First-principles data

Au2SbSn (Pm) / DFT (PBEsol) / average DOS within approximately ±0.2 eV of the Fermi level 0.416 states/eV per atom / mean magnitude of the group velocity on the Fermi surface 10.19 10⁵ m/s / Hill shear modulus 21.51 GPa / aggregate Young's modulus Y (VRH) 60.08 GPa / polarization-averaged intraband plasma energy 7.926 eV / direction-averaged ρλ 9.013 10⁻¹⁶ Ω m²
NiMg5 (P4/mmm, no. 123) / DFT (PBEsol) / formation energy -0.03 eV atom⁻¹
LiZrNO (P-6m2) / MACE-MPA-0 (machine-learned potential) / frequency of the lowest Γ-point optical mode (negative values denote imaginary frequencies) 206.5 cm-1
Mg2GeO4 (Imma, no. 74), at 8 GPa / r2SCAN meta-GGA / a 5.739 Å / unit-cell parameter b 11.61 Å / c-axis lattice parameter 8.232 Å / ρ 4.488 g/cm^3 / mean NN distance 1.842 Å / d_min(O–first shell) 1.741 Å [measured: Mg2GeO4 (orthorhombic, Pnma) at ambient pressure: density = 4.02 g/cm³]
BiGd2O2 (I4/mmm, no. 139), uniaxial strain ε = +1% along [001] / DFT-LDA / magnetic moment 2.79 μ_B/atom
HfS (P63/mmc, no. 194), fixed TiS cell / DFT (PBEsol) / average DOS within approximately ±0.2 eV of the Fermi level 0.358 states/eV per atom / mean magnitude of the group velocity on the Fermi surface 4.877 10⁵ m/s
BaGe2Sn3 (P6/mmm, no. 191) / r2SCAN meta-GGA / ρλ along the c-axis 9.464 10⁻¹⁶ Ω m²
InCsO2 (R-3m, no. 166) / r2SCAN meta-GGA / frequency of the lowest Γ-point optical mode (negative values denote imaginary frequencies) 58.14 cm-1 / average high-frequency dielectric constant 4.201 / static refractive index n(0) averaged over directions 2.050 / extraordinary minus ordinary refractive index -0.094